| Formula | Symmetry | Method | Remark | Result |
|---|---|---|---|---|
| Cu6MgOF11 | P1 | r2SCAN+U | - | dNN(Cu–O) 1.88 Å; dNN(Cu–F) 1.89 Å; dNN(Mg–F) 1.95 Å |
| Ag2Sn3Se4 | C2/m | r2SCAN+rVV10 | - | compression modulus 42 GPa |
| Hf2ZrNiPt2Al3 | Amm2 | r²SCAN | metallic, and in good metals electrons carry most of the heat | ratio of bulk to shear moduli (K/G) 2.02; longitudinal sound velocity 5.09 km/s; shear-wave speed cs 2.78 km/s; mean sound velocity vm 3.10 km/s; Debye temperature θD 360 K; κ_min 0.90 W m-1 K-1 |
| MnNi6Zn2 | Fmmm | r²SCAN | - | n(Mn 3d) per atom summed over filled states 5.7; centroid of the occupied Mn 3d PDOS (EF = 0) -2.79 eV; n(Ni 3d) per atom summed over filled states 8.9; centroid of the occupied Ni 3d PDOS (EF = 0) -1.97 eV; n(Zn 3d) per atom summed over filled states 10; centroid of the occupied Zn 3d PDOS (EF = 0) -7.52 eV |